Calculated properties

Within PBE+U, Co5Eu2Fe12 (space group R-3m) is found to have a formation energy of 0.1 eV per atom.
Within WC, NbO2 (space group C2/m) (+1.2% biaxial strain in the (100) plane) is found to have a D(E) averaged from about 0.4 eV below to about 0.4 eV above E_F of 0.339 states/eV per atom.
Within rev-vdW-DF2, GaGe2InTe5 (space group P3m1) is found to have a ρ_calc of 6.331 g cm⁻³, a nearest-neighbor distance averaged over all atoms of 2.886 Å, a lattice parameter a of 4.194 Å, a c of 16.66 Å and an average of the 6 shortest interatomic distances from the Ga site of 2.950 Å.
Within PET-OMat-S (machine-learned potential), CoFe6Ni (space group P4/mmm) is found to have a min. optical phonon freq. at Γ (imag. as negative) of 148.1 cm^-1.